Computed values

When O vacancy near the amorphous SiO2/amorphous InGaZnO4 interface (6.4 Å deep in a-InGaZnO4, measured from interface 1) is calculated with DFT-HSE06 (remark: one site in one model; a metastable level; the glass itself may hold the carrier; this method missed its lab check), the +1/0 CTL referenced to the VBM of amorphous InGaZnO4 is 2.18 eV.

When an O vacancy with added 2 H near the interface of amorphous Al2O3 on amorphous InGaZnO4 (1.6 Å into the amorphous InGaZnO4 from interface 2) is calculated with DFT-HSE06 (remark: one site in one model; the glass itself may hold the carrier; the passivant doesn't stay bonded at the defect; a nearby site is lower; a lower state of another sort isn't counted; includes a wider rearrangement of the stack; an unsure charge correction; this method missed its lab check), the +4/+2 CTL referenced to the VBM of amorphous InGaZnO4 is 2.51 eV.